1. SrCuH (Cmcm), element: Cu: r2SCAN, with a core hole mean Cu 2p3/2 BE (with core hole) 932.85 eV, largest Cu 2p3/2 core-level shift between any two sites 0.00 eV